formula	space group	theory	result
Y6WO12	#148	HSE06	computed energy gap 4.7 eV
MnFeGaO4	#74	r2SCAN+U	V/N 11 Å3/atom